| Compound | Space group | Theory | Result |
|---|---|---|---|
| NaTaN2 | R-3m | DFT-r2SCAN | formation enthalpy -1.1 eV atom⁻¹ |
| Nb4WSi3 | I4/mcm | DFT-r2SCAN | volume 16 Å3/atom |